Q: What does HSE06+D3 give for O2 S1 (P2_1, #4) (at 3 GPa)?
A: The lattice constant a is 3.750 Å, the b-axis length is 4.173 Å, the unit-cell edge length c is 6.019 Å, the D_calc is 2.309 g/cm³, the mean nearest-neighbor separation is 1.424 Å and the d_min(O–first shell) is 1.423 Å.
As measured, O2 S1 (phase not stated) at ambient pressure has a density of 1.928 g/cm³ (82 K).

Q: What does GGA-PBEsol give for Ag1 Ga2 Na1 S2 Te2 (C2, #5)?
A: The volume per atom is 25.5 A^3/atom.

Task: estimate the r²SCAN result for Al2 Ba2 Cd1 O6 (C2/m, #12) (remark: doubtful).
Answer: directional harmonic mean hole mass ⟨1/mh*⟩⁻¹ 1.503 m_0

Q: What does r²SCAN give for In1 Mn1 P1 (P4/nmm, #129)?
A: The volume per atom is 16.0 A^3/atom.

Q: What does SevenNet-l3i5 (machine-learned potential) give for NbRh2Hg (I4/mmm) (+2% biaxial strain in the (001) plane) (remark: doubtful: it relaxed to a cell whose proportions differ from the given one's by over 8%)?
A: The strain energy per atom is 0.840 meV/atom and the mean biaxial stress (tension positive) is 0.261 GPa.

Task: estimate the DFT-LDA result for B2 Ga1 Lu1 O6 (R-3, #148).
Answer: directional harmonic mean hole mass ⟨1/mh*⟩⁻¹ 1.786 m_0, arithmetic mean of the Voigt and Reuss shear moduli 88.87 GPa, modulus of elasticity (Hill average) 232.3 GPa, highest Γ-point phonon frequency of the simulation cell 1259 cm-1, mixing enthalpy with respect to R-3c LuBO3 and R-3c GaBO3 -1.169 meV/atom and νH 0.307

Task: estimate the r²SCAN result for Mg4PtCu (I422) (remark: without LO-TO splitting).
Answer: top zone-centre optical mode 278 cm-1

Q: What does r²SCAN give for Cd2MgSeTe2 (Cm)?
A: The ⟨d⟩ from the Mg site to its 4 NNs is 2.735 Å.